Simulation summary

formula & symmetry & case & method & remark & result \\
\hline
bare (111)-oriented rhodium surface & - & surface Rh atom (bonded to 9 Rh, and to O of the adsorbate; 0.1 Å above the adsorbate-free surface's top heavy atom) beside intact adsorbed acetic acid, adsorbed at a surface density of 1.01 × 10¹⁴ per cm² & r²SCAN ΔSCF on r²SCAN+rVV10 geometries & - & Rh 3d5/2 XPS peak position on a Fermi-referenced binding-energy scale calibrated with one measured line 307.10 eV; ΔBE(Rh 3d5/2) vs. the substrate peak -0.12 eV; ΔBE_initial(Rh 3d5/2) vs. substrate peak -0.21 eV; final-state (screening) contribution to the Rh 3d5/2 binding energy shift from the substrate line 0.09 eV \\
L12 Al3Sc & Pm-3m & Mo on Al's site & DFT (r2SCAN) & not checked against measurements & minimum principal component of the elastic dipole tensor (positive = expansive) -0.2 eV; middle principal value of the elastic dipole tensor P$_{ij}$ (positive = expands the crystal) -0.2 eV; maximum eigenvalue of the elastic dipole tensor P$_{ij}$ (positive = expansive) 4.9 eV \\
4H-SiC & - & oxygen interstitial defect next to an oxygen interstitial defect, 4H polytype, charge +1, spin 1/2, about Cs symmetry, nucleus: O with 1 C at 1.39 Å and 2 Si at 1.70 to 1.71 Å, part of the defect, 1.39 Å from the atom with the most spin & r²SCAN on HSE06 geometries & this charge is never the stable one & ¹⁷O quadrupolar coupling constant C$_{Q}$ 9.28 MHz; local spin population from Voronoi analysis 0.038 electrons \\
rutile SnO2 & P42/mnm & Si on Sn's site, charge +1, spin 1/2, about C2v symmetry & DD-PBE0 on HSE06 geometries & - & total net spin on oxygen atoms 1.02 electrons; total net spin on silicon atoms -0.01 electrons; total net spin on tin atoms -0.02 electrons \\